Calculated properties

Within optB88-vdW, SnPtS2Te2 (P3m1) (+2% biaxial strain in the (0001) plane, other dimensions held) is found to have a density of states within about 0.2 eV of the Fermi energy of 0.319 states/eV per atom.

NbTiK2O6 (Fm-3m, No. 225) was studied in rSCAN, where its density of states within about 0.2 eV of the Fermi energy equals 0.468 states/eV per atom.

CoNiTa4 (I422, No. 97) (under uniaxial strain of +1% in the [001] direction) was studied in PBEsol, where its calculated band-gap energy equals 0.0 eV.

Hf5Sc (P-62m, No. 189) was studied in PET-OMAD-S (machine-learned potential), where its lowest zone-center optical phonon frequency (negative if imaginary) equals 86.05 cm^-1.

ordered Cs0.5K0.5LiSe (P4mm, No. 99) was studied in MACE-MPA-0 (machine-learned potential) (remark: without LO-TO splitting), where its highest Γ-point phonon frequency equals 359 cm^-1.

Within r2SCAN, B2 AlCo is found to have an average volume per atom of 11 A^3/atom.

Within PBEsol, ordered In0.2Ga0.2Al0.6N (R3m, No. 160) (remark: without LO-TO splitting) is found to have a highest Γ-point phonon frequency of 826 cm^-1.

CsPbTlCl6 (P312) was studied in r2SCAN+SOC, where its formation energy equals -1.3 eV per atom.

Within MACE-MPA-0+D3(BJ) (machine-learned potential), Th2HfO3I6 (Cm, No. 8) is found to have a formation energy of -2.4 eV per atom.

Within HSE06, PdGe (P4/nmm, No. 129) is found to have a calculated band-gap energy of 0.0 eV.

WLi3O3F3 (R3, No. 146) was studied in r2SCAN, where its mean electronic dielectric constant ε_∞ equals 2.759, its direction-averaged n(0) equals 1.661 and its n_e − n_o equals -0.117.

Within r2SCAN, Si4C3Ge (P-43m, No. 215) (remark: doubtful: the k-mesh, or the interpolation on it, may be too coarse) is found to have a density of states within about 0.2 eV of the Fermi energy of 0.112 states/eV per atom.

AlHg2AgTe4 (I-42m, No. 121) was studied in r2SCAN0, where its calculated band-gap energy equals 1.8 eV.

Within PBEsol, Cu2CaSiTe4 (I-42m, No. 121) is found to have a lowest zone-center optical phonon frequency (negative if imaginary) of 12.31 cm^-1.

Within PBEsol, Ga2Ti6C (P-62m, No. 189) is found to have an electrical resistivity at 300 K of 46 μΩ·cm.

Within r2SCAN, Ti4N3 (Cmmm, No. 65) (under uniaxial strain of -2.25% in the [010] direction) is found to have a largest Ti–ligand distance in the first coordination shell of 2.130 Å and a mean transverse strain ε_trans of 0.770 %.

Al2B6N5P3 (P3m1, No. 156) was studied in TASK (remark: doubtful), where its electron band mass equals 0.61 mₑ.

NaCaCdAs (F-43m) was studied in SCAN+rVV10, where its average volume per atom equals 24 A^3/atom.

In3Ru (P42/mnm, No. 136) (+2.4% biaxial strain parallel to (110)) was studied in HSE06, where its calculated lowest direct bandgap equals 0.864 eV.

layered alpha-AlLiO2 was studied in TM (remark: doubtful: it includes the strain energy of another functional's geometry), where its formation energy equals -2.8 eV per atom. Experimentally, AlLiO2 (γ, P41212) has a formation enthalpy of -1188.7 kJ/mol (298.15 K, solution calorimetry).

TlErSe2 (R-3m, No. 166) was studied in PBEsol (remark: without LO-TO splitting), where its highest Γ-point phonon frequency equals 150 cm^-1.

Within r2SCAN, Ir3Fe (P4/mmm, No. 123) (+3.6% biaxial strain in (110), no Poisson relaxation) is found to have a net spin moment of 0.0 Bohr magnetons per atom.

In3GaP4 (P3m1) was studied in PBEsol (remark: without LO-TO splitting), where its highest Γ-point phonon frequency equals 356 cm^-1.

In3Zn3Pt2PdZr3 (Imm2, No. 44) (external pressure of 10 GPa) was studied in r2SCAN, where its largest Zn–ligand distance in the first coordination shell equals 3.285 Å and its volumetric change equals -6.173 %.

Au3TaTe4 (P-43m) was studied in mBJ, where its hole conductivity effective mass (directional harmonic mean) equals 0.358 mₑ.

Within r2SCAN, AuPdTi (I4mm, No. 107) (-0.5% biaxial strain parallel to (110)) is found to have a density of states within about 0.2 eV of the Fermi energy of 0.458 states/eV per atom, a mean Fermi speed of 4.090 10⁵ m/s, a strain-induced change in total energy of 0.907 meV per atom and a ⟨σ_∥⟩ (tension positive) of -1.897 GPa.

AuCuLaMg (R3m, No. 160) was studied in r2SCAN+SOC, where its formation energy equals -0.5 eV per atom.

Within r2SCAN, Nb8AlGaGe2 (P422) is found to have a volumetric mass density of 7.980 g/cc, a mean nearest-neighbour distance of 2.664 Å, a length of lattice vector a of 6.266 Å, a unit cell dimension c of 5.223 Å and a mean interatomic distance between niobium and its 15 nearest neighbouring atoms of 3.080 Å.

Within HSE06, Al2ZnNiBa (I4mm, No. 107) is found to have a bulk modulus B_0 of 39 GPa.

La2Zn (Cmcm, No. 63) was studied in PBEsol, where its formation energy equals -0.2 eV per atom.

CuTi3 (Pm-3n, No. 223) was studied in WC, where its formation energy equals -0.1 eV per atom.

AlZn2Ca (R-3m, No. 166) was studied in PBEsol, where its average volume per atom equals 20 A^3/atom.